cubic CuAl (Pm-3m, No. 221), +2.4% biaxial strain in the (001) plane; LDA (remark: doubtful); energy relative to the unstrained cell: -6.421 meV/atom
tetragonal MgO (P4_2/mnm, No. 136), -1.5% uniaxial strain along [110], other dimensions held; PBEsol; energy relative to the unstrained cell: 1.670 meV/atom; uniaxial stress, positive in tension: -2.747 GPa
trigonal TiSnS4 (P3m1, No. 156), -1% biaxial strain in the (0001) plane; LDA; energy relative to the unstrained cell: 2.181 meV/atom; mean in-plane stress, positive in tension: -1.789 GPa
orthorhombic SiO2 (C222_1, No. 20), +2.4% shear strain between [100] and [010]; MACE-MPA-0 (machine-learned potential); energy relative to the unstrained cell: 0.618 meV/atom; shear stress: 0.539 GPa
half-Heusler TaPtGa, +2% uniaxial strain along [110]; PBEsol; energy relative to the unstrained cell: 4.521 meV/atom; uniaxial stress, positive in tension: 4.336 GPa
CrB-type NbB, -1.6% biaxial strain in the (001) plane; SevenNet-0 (machine-learned potential); energy relative to the unstrained cell: 6.598 meV/atom; mean in-plane stress, positive in tension: -5.801 GPa
CaF2 (Fm-3m), -2% uniaxial strain along [110]; PBEsol; energy relative to the unstrained cell: 1.655 meV/atom; uniaxial stress, positive in tension: -2.002 GPa
ZnIn2SnO6 (R3), -2.4% uniaxial strain along [0001]; PBEsol; energy relative to the unstrained cell: 3.449 meV/atom; uniaxial stress, positive in tension: -3.781 GPa
rhombohedral ZnMg3S3Se (R3m, No. 160), +1% biaxial strain in the (11-20) plane; r²SCAN; energy relative to the unstrained cell: 1.505 meV/atom; mean in-plane stress, positive in tension: 1.059 GPa
A15 Nb3Ge, -1.5% uniaxial strain along [110]; HSE06 (remark: doubtful); energy relative to the unstrained cell: -2.104 meV/atom
zinc-blende InP, +1.6% uniaxial strain along [110]; r2SCAN+D3(BJ)-ATM; energy relative to the unstrained cell: 1.849 meV/atom; uniaxial stress, positive in tension: 1.445 GPa
tetragonal TiAu4 (I4/m, No. 87), +1.5% uniaxial strain along [100], other dimensions held; EAM (force field); energy relative to the unstrained cell: 2.033 meV/atom; uniaxial stress, positive in tension: 2.429 GPa
kesterite-type Cu2ZnGeS4, -3% biaxial strain in the (110) plane; MACE-MPA-0+D3(BJ) (machine-learned potential); energy relative to the unstrained cell: 14.31 meV/atom; mean in-plane stress, positive in tension: -4.115 GPa
cubic CaAlF6 (Fm-3m, No. 225), +1.5% uniaxial strain along [111]; PET-MAD-S 1.6 (machine-learned potential); energy relative to the unstrained cell: 0.278 meV/atom; uniaxial stress, positive in tension: 0.361 GPa
Mn3FeAl4 (P4/mmm), +1.5% biaxial strain in the (110) plane; SevenNet-0 (machine-learned potential); energy relative to the unstrained cell: 4.377 meV/atom; mean in-plane stress, positive in tension: 3.527 GPa
tetragonal FrRb2TaO4 (I-42m, No. 121), -1% biaxial strain in the (001) plane; PET-MAD-S 1.6 (machine-learned potential); energy relative to the unstrained cell: 0.486 meV/atom; mean in-plane stress, positive in tension: -0.363 GPa
rhombohedral B2AsSb (R3m, No. 160), +1.6% biaxial strain in the (0001) plane; PET-MAD-S 1.6 (machine-learned potential); energy relative to the unstrained cell: 7.071 meV/atom; mean in-plane stress, positive in tension: 4.409 GPa
half-Heusler HfPtGe, +2.4% biaxial strain in the (111) plane, other dimensions held; r²SCAN; energy relative to the unstrained cell: 24.81 meV/atom; mean in-plane stress, positive in tension: 8.306 GPa
B2PAs (I-42d), +0.8% biaxial strain in the (100) plane; r²SCAN; energy relative to the unstrained cell: 1.742 meV/atom; mean in-plane stress, positive in tension: 2.849 GPa
monoclinic BaAg2TiF8 (P2/m, No. 10), -1.5% biaxial strain in the (100) plane; PBEsol+U; energy relative to the unstrained cell: 2.167 meV/atom; mean in-plane stress, positive in tension: -1.494 GPa
tetragonal Cs2RbTlCl4 (I4/mmm, No. 139), +2% uniaxial strain along [001], other dimensions held; r2SCAN+D3(BJ)-ATM; energy relative to the unstrained cell: 1.790 meV/atom; uniaxial stress, positive in tension: 0.710 GPa
GaAlB3N5 (R3m), +0.75% biaxial strain in the (0001) plane; PBEsol; energy relative to the unstrained cell: 1.682 meV/atom; mean in-plane stress, positive in tension: 4.527 GPa
TiTaNbIr (F-43m), -1.5% biaxial strain in the (001) plane, other dimensions held; PET-MAD-S 1.6 (machine-learned potential); energy relative to the unstrained cell: 9.480 meV/atom; mean in-plane stress, positive in tension: -6.394 GPa
cubic Si (Ia-3, No. 206), +5.4% shear strain between [001] and [110]; HSE12s; energy relative to the unstrained cell: 12.62 meV/atom; shear stress: 4.147 GPa
trigonal Sr2CoZnO2Se2 (P3m1, No. 156), -1% uniaxial strain along [11-20]; CHGNet 0.3.0+D3(BJ) (machine-learned potential) (remark: not the ground state); energy relative to the unstrained cell: 0.249 meV/atom; uniaxial stress, positive in tension: -0.404 GPa
triclinic Ge3Se4O2 (P1, No. 1), +2.4% biaxial strain in the (010) plane; PBEsol; energy relative to the unstrained cell: 5.241 meV/atom; mean in-plane stress, positive in tension: 1.507 GPa
tetragonal Ta2W2Mo (I4mm, No. 107), +3% uniaxial strain along [100], other dimensions held; EAM (force field); energy relative to the unstrained cell: 15.96 meV/atom; uniaxial stress, positive in tension: 9.872 GPa
trigonal AlBPSb (P3m1, No. 156), -1% biaxial strain in the (0001) plane; SevenNet-l3i5 (machine-learned potential); energy relative to the unstrained cell: 1.890 meV/atom; mean in-plane stress, positive in tension: -1.589 GPa
orthorhombic CsBi2F7 (Cmmm, No. 65), +1.5% uniaxial strain along [001], other dimensions held; PBEsol; energy relative to the unstrained cell: 1.847 meV/atom; uniaxial stress, positive in tension: 2.007 GPa
tetragonal BeCdO2 (I-42d, No. 122), +1% uniaxial strain along [100]; MACE-MPA-0 (machine-learned potential); energy relative to the unstrained cell: 0.432 meV/atom; uniaxial stress, positive in tension: 1.292 GPa
BiSbV2O8 (P2), +4.5% biaxial strain in the (100) plane, other dimensions held; PET-OMat-S (machine-learned potential); energy relative to the unstrained cell: 8.947 meV/atom; mean in-plane stress, positive in tension: 1.670 GPa
tetragonal Cs4TlCl5 (I4, No. 79), -2.4% uniaxial strain along [100]; SevenNet-l3i5+D3(BJ) (machine-learned potential); energy relative to the unstrained cell: 1.066 meV/atom; uniaxial stress, positive in tension: -0.364 GPa